Calculated properties

formula; symmetry; case; theory; remark; result
half-Heusler NbIrGe; F-43m; -; HSE; -; "computed least direct gap 1.96 eV; computed band gap with spin-orbit coupling 1.27 eV"
Hf3Fe8Al; R3m; -; r²SCAN; -; bulk modulus 156 GPa
BiO2; C2/c; -; optB86b-vdW; -; formation energy -1.13 eV per atom
NbF4; I4/mmm; -; r2SCAN+rVV10; -; "exfoliation energy 27.9 meV/Å²; exfoliation energy without the dispersion term 14.25 meV/Å²"
tetragonal Ag16Zn8ZrSi7Se32; No. 82; -; r2SCANh; -; "computed band gap with spin-orbit coupling 2.02 eV; density 5.38 g/cm³; energy above competing phases 17 meV/atom"
cubic Co16Ge7VO32; No. 215; -; HSE; the magnetic order is undecided; net magnetic moment 0.84 μB per atom
trigonal Rh2Pd13; No. 164; -; GGA-PBEsol; -; net magnetic moment 0.00 μB per atom
tetragonal Hf5Ru3; No. 123; -; r²SCAN; -; formation energy -0.60 eV per atom
ZnGaAsS; R3m; (11-20) surface, against: GaAs; band alignment (HSE06, as a correction to r2SCAN+rVV10); -; "barrier for electrons from GaAs by HSE06 0.37 eV; barrier for holes from GaAs by HSE06 0.22 eV; limiting barrier from GaAs by HSE06 0.22 eV"
tetragonal HfFe4P2; No. 136; -; r²SCAN; -; "density 8.70 g/cm³; energy above competing phases 7 meV/atom; cohesive energy 5.11 eV/atom; states at Fermi level 0.56 per eV per atom"
orthorhombic SrAlSiN3; No. 26; -; r²SCAN; -; computed band gap 3.77 eV
cubic Hg8Se7S; No. 216; (211) face; r²SCAN; -; surface energy 0.21 J/m²